{"formula": "cubic Cu (copper)", "sg": "Fm-3m", "case": "pair of substitutional silicon (replacing copper) and interstitial nitrogen atoms, 108-site supercell, pair separation 3.30 Å, 3 common host neighbors, N coordinated by 6 Cu", "xc": "r²SCAN", "shortest N-Cu distance [Å]": 1.90}